- Sn$_{3}$MoTe$_{3}$O$_{2}$F$_{16}$ in C2: r²SCAN+rVV10 bulk modulus K 24 GPa
- DyPaO$_{4}$ in P4/mmm: r²SCAN bulk modulus K 215 GPa
- PaB$_{2}$C in Pmma: r²SCAN bulk modulus K 222 GPa
- LiSr8Cu3(AsO4)7(SO4) in Pm: r²SCAN+U bulk modulus K 61 GPa
- alpha-NaFeO$_{2}$ in R$\bar{3}$m: r²SCAN+U+rVV10 bulk modulus K 132 GPa
- Ba$_{24}$Zr$_{3}$RuO$_{31}$S in P4mm: r²SCAN bulk modulus K 75 GPa
- LaMoO$_{5}$ in P$\bar{1}$: r²SCAN bulk modulus K 112 GPa
- Ca4Cu3Ga in Pm: r²SCAN bulk modulus K 39 GPa
- chalcopyrite AgInTe$_{2}$: r²SCAN bulk modulus K 42 GPa; vs measured: bulk modulus = 29.6 GPa (chalcopyrite)
- SrLa$_{2}$O$_{4}$ in R$\bar{3}$m: r²SCAN+U bulk modulus K 109 GPa
- LiHg$_{10}$Zn$_{6}$RuO$_{18}$ in P1: r²SCAN bulk modulus K 78 GPa
- TlBa$_{2}$AgTe$_{3}$ in Cmce: r²SCAN+rVV10 bulk modulus K 33 GPa